First-principles data

According to mTASK, CO2 (C2) (remark: doubtful) has an average electron effective mass of 1.71 m₀. At the r2SCAN+D3(BJ) level, a two-dimensional structure of monoclinic Ga2InTe3 (Cm) (2L) shows an average electron effective mass of 0.28 m₀. According to WC, rhombohedral ordered Mg0.25Cd0.5Zn0.25S (R3m) has an average electron effective mass of 0.16 m₀. According to DFT-r2SCAN, orthorhombic Ca5HfO8Sr (Immm) has an average electron effective mass of 0.70 m₀. According to DFT-r2SCAN, LuYO4 (Cm) (remark: doubtful) has an average electron effective mass of 4.76 m₀. According to DFT (LDA), tetragonal HI2K (I4/mcm) has an average electron effective mass of 0.81 m₀. According to DFT (LDA), Sn2PtSe6 (P-31m) has an average electron effective mass of 0.43 m₀. According to rVV10, a two-dimensional structure of trigonal PbTe2Zn (P3m1) (2L) has an average electron effective mass of 0.07 m₀. According to DFT-PBEsol, triclinic ordered MgZr0.25Ti0.75O3 (P-1) (remark: doubtful) has an average electron effective mass of 0.97 m₀. At the DFT-HSE06 level, monoclinic ordered Al0.25In0.5Ga0.25Te0.25Se0.25S0.5 (Pm) shows an average electron effective mass of 0.35 m₀. At the HISS level, Sr3CaS4 (P4/mmm) (remark: doubtful) shows an average electron effective mass of 0.40 m₀. According to DFT-PBEsol, tetragonal ordered Sr0.5Ca0.5ZnCl4 (I-4) has an average electron effective mass of 0.40 m₀. According to HSE06+D3(BJ), rhombohedral HfS6SnTi (R3) has an average electron effective mass of 0.75 m₀. According to DFT (LDA), ZrSn4S10 (C2/m) (remark: doubtful) has an average electron effective mass of 1.33 m₀. At the HISS level, BaNb2O6 (C2/m) shows an average electron effective mass of 1.05 m₀. At the MS-B86bl level, a sheet of InAt3 (C2/m) (1 layer) shows an average electron effective mass of 1.10 m₀.